DFT results

r2SCAN run on Ti-Bi compound Ti7Bi (I4/mmm), Nb(Ti) (next to 4 Bi and 8 Ti), 1 out of 28 finished: ΔE_sub = 0.51 eV
PBEsol run on L12 Ni3Ge, Sc(Ni), 1 out of 24 finished: ΔE_sub = 0.00 eV
r2SCAN+rVV10 run on Co4GaAl3 (Pmmm), Fe substituting for Al (site 2 of 2), 1 in 12 (remark: doubtful) finished: ΔE_sub = 0.67 eV
r2SCAN run on Cd2HgSe2Te (P3m1), S(Te), 1 out of 4 finished: ΔE_sub = -0.27 eV
r2SCAN run on Sc2PbZrO6 (scandium lead zirconium oxide) (Pmn2_1), S(O) (site 1 of 4), 1 out of 24 finished: ΔE_sub = 3.66 eV
r2SCAN run on V4Au2CN (P-3m1), O(C), 1 out of 4 finished: ΔE_sub = -1.89 eV
HSE06 run on BaV2P4O14 (P-1), Cd(V), 1 out of 4 finished: ΔE_sub = 4.93 eV
MACE-MPA-0 (machine-learned potential) run on β-niobium subcarbide, Mg(Nb), 1 out of 18 finished: ΔE_sub = 1.52 eV
r2SCAN run on Mg-Y-Pd compound Mg3YPd4 (P4/mmm), Lu(Y), 1 out of 4 finished: ΔE_sub = -0.19 eV
PBEsol run on Nb2AlC MAX phase (P6_3/mmc), Ag(Al), 1 out of 8 (remark: doubtful) finished: ΔE_sub = 1.44 eV
PET-OMAD-S (machine-learned potential) run on Zr3PdAl3Ge2 (P31m), Si substituting for Ge, 1 in 6 finished: ΔE_sub = -0.26 eV
OFR2 run on TaSi2C3 (Cm), Sc substituting for Ta (site 2 of 2), 1 in 6 (remark: doubtful: it includes the strain energy of another functional's geometry) finished: ΔE_sub = -1.23 eV
r2SCAN run on Mg-La-Cu-Ga compound MgLaCuGa2 (I-4m2), Au(Mg), 1 out of 5 finished: ΔE_sub = -0.74 eV
PBEsol run on Hf2PdAu3 (P4mm), Zr substituting for Hf (next to 9 Au and 1 Pd), 1 in 8 finished: ΔE_sub = -0.01 eV
r2SCAN run on strontium orthostannate (Sr2SnO4) (P4_2/ncm), S(O) (site 2 of 3), 1 out of 16 finished: ΔE_sub = 3.95 eV
AM05 run on KAuSe (potassium gold selenide) (Cmcm), Zn(Au), 1 out of 8 (remark: doubtful: it includes the strain energy of another functional's geometry) finished: ΔE_sub = 1.13 eV
HSE06 run on zinc-blende beryllium sulphide, Ge(S), 1 out of 27 finished: ΔE_sub = 6.08 eV
PBEsol run on quadruple perovskite LaCr4Cu3O12, N(O), 1 out of 24 finished: ΔE_sub = 3.06 eV
AM05 run on TlSn2Br5 (thallium tin bromide) (Fmmm), Sb(Sn), 1 out of 8 (remark: doubtful: it includes the strain energy of another functional's geometry) finished: ΔE_sub = 1.62 eV
PBEsol run on Ag2FeSnSe4 (silver iron tin selenide) (Pmn2_1), substitutional vanadium on the Sn site, 1 out of 4 (remark: doubtful: it includes the strain energy of another functional's geometry) finished: ΔE_sub = 0.03 eV
PET-OMat-S+D3(BJ) (machine-learned potential) run on cadmium silicon phosphide (CdSiP2) (I-42d), Na(Cd), 1 out of 8 finished: ΔE_sub = 0.45 eV
r2SCAN-L run on famatinite Cu3SbS4 (I-42m), Ge substituting for S, 1 in 16 (remark: doubtful: it includes the strain energy of another functional's geometry) finished: ΔE_sub = 1.39 eV
r2SCAN run on ordered Hg0.5Zn0.5Se (P3m1), Ga(Zn) (site 4 of 4), 1 out of 12 finished: ΔE_sub = 1.16 eV
MACE-MPA-0+D3(BJ) (machine-learned potential) run on InGaPSb (P-4m2), Ge(Sb) (next to 4 Ga), 1 out of 8 finished: ΔE_sub = 0.31 eV